Within r²SCAN, cubic ZrPdZnAl (space group F-43m, cubic) is found to have an optical dielectric constant (real part, 633 nm) of -1.1 and an ε″(633 nm) of 15.
orthorhombic CsRb3Br4 (space group Cmmm, orthorhombic) was studied in r2SCAN+rVV10, where its c-axis hole effective mass equals 2.7 m₀, its hole mass along the a-axis equals 2.9 m₀ and its effective hole mass parallel to b equals 4.4 m₀.